Calculated properties

Pd2Ni2AgIn5 (P3m1), neutral In vacancy (site 5 of 5), 30-atom cell, from the pure elements
functional: MACE-MPA-0 (machine-learned potential)
formation enthalpy: 1.94 eV